Computed values

Task: estimate the r2SCAN + T-matrix and Boltzmann transport result for a chromium-for-germanium substitution in zinc-blende Ge$_{0.5}$Si$_{0.5}$ (ordered model, neutral, 2 unpaired electrons, 1e20 defects/cm³, 300 K, relaxation-time approximation) (remark: this method missed its lab check; leaves out scattering by the defect's spin or reorientation; the real, disordered material conducts heat much less well).
Answer: phonon frequency at 50% thermal conductivity accumulation 1.7 THz and phonon mean free path (MFP) at which cumulative κ reaches 50% of the total 620 nm